Computed values

crystal; system; functional; widest angle at aluminum between Al–Cl and Al–O bonds [deg]
gaseous AlCl3(OH2)⁺; doublet, cation of: aquatrichloroaluminium; ωB97X-D3(BJ); 107